First-principles data

At the WC level, Y3AgZn2 in P4/mmm, No. 123 shows an average DOS within approximately ±0.2 eV of the Fermi level of 0.958 states/eV per atom.